HSE06+BSE gives orthorhombic HfSnGe2O8 (Cmmm) a n at 589 nm including e–h interaction of 2.052. GGA-PBEsol gives SC16 GaAs (Pa-3) (+2.25% biaxial strain in the (111) plane) (remark: doubtful: differences from other cells or methods may come from unequal k-meshes, smearings or other settings) a wavenumber of the lowest-lying optical phonon at the Brillouin zone centre (negative if imaginary) of 59.45 cm-1. r²SCAN predicts that orthorhombic MoNi (Pmma) (with the lattice vectors of MoIr) has a wavenumber of the lowest-lying optical phonon at the Brillouin zone centre (negative if imaginary) of 32.88 cm-1. GGA-PBEsol gives ZrCo2P2 (P-3m1) (+3% uniaxial strain along [11-20], other dimensions held) (remark: without LO-TO splitting) an ω_max(Γ) of 399 cm-1. r²SCAN gives tetragonal Al3PSb2 (I-4m2) (biaxially strained by -4.5% in the (001) plane) an average volume per atom of 24.9 Å3/atom. r²SCAN+rVV10 gives tetragonal Cr2NiPtN (P4/mmm) a computed bandgap of 0.00 eV. rVV10 gives ZrSn3S7Se (P3m1) a CBM effective mass of 0.58 m0. r²SCAN gives hexagonal close-packed aluminum (strained +1.2% in shear between [1-100] and [0001]) (remark: without LO-TO splitting) an ω_max(Γ) of 339 cm-1. r²SCAN gives tetragonal Fr2MnI5Cl (I4mm) a highest Γ-point phonon frequency of the simulation cell of 304.3 cm-1, a largest local spin magnetic moment μ_spin of 3.529 μB and a Fr2MnCl6–Fr2MnI6 mixing energy (Fm-3m endmembers as reference) of 7.323 meV per atom. LDA gives Ca2RuGa3 (R-3m) a computed bandgap of 0.00 eV. HSE gives triclinic SrAu2SiSSe3 (P1) a formation energy from the elements of -0.83 eV per atom. r²SCAN gives orthorhombic Ba2SrCa (Pmmm) a mean density of states in a window of roughly ±0.2 eV centred on EF of 1.232 states/eV per atom, a Fermi-surface average of vF of 2.801 10⁵ m/s, an isotropically averaged Drude plasma energy of 2.323 eV and a ⟨ρλ⟩ (orientational average) of 29.63 10⁻¹⁶ Ω m². PET-OMat-S (machine-learned potential) predicts that Ta3NbAs4 (C2) has a polycrystalline shear wave velocity of 2.888 km s⁻¹ and a Debye temperature ΘD from the average sound velocity of 367.4 K. PET-OMAD-S (machine-learned potential) predicts that LaPdPb (P63mc) (remark: without LO-TO splitting) has an ω_max(Γ) of 129 cm-1. r²SCAN+D3(BJ)-ATM predicts that Ba (Im-3m) (-3% biaxial strain in the (001) plane) has a mean density of states in a window of roughly ±0.2 eV centred on EF of 1.233 states/eV per atom, a Fermi-surface average of vF of 4.049 10⁵ m/s, an isotropically averaged Drude plasma energy of 3.075 eV, an ab-plane unscreened plasma frequency of 3.026 eV, a ħω_p,c of 3.170 eV and a ⟨ρλ⟩ (orientational average) of 23.29 10⁻¹⁶ Ω m². HSE gives rhombohedral Ti2Co3Al (R-3m) a computed bandgap of 0.00 eV.